Cu$_2$PSiTi$_2$ (P4mm, #99) by r2SCAN with the coupling to phonons => electronic heat capacity coefficient γ$_{el}$ (r2SCAN functional) 9.22 mJ/(mol K²)
CaPd$_2$Ti (P4/mmm, #123) by r2SCAN with the coupling to phonons => electronic heat capacity coefficient γ$_{el}$ (r2SCAN functional) 8.99 mJ/(mol K²)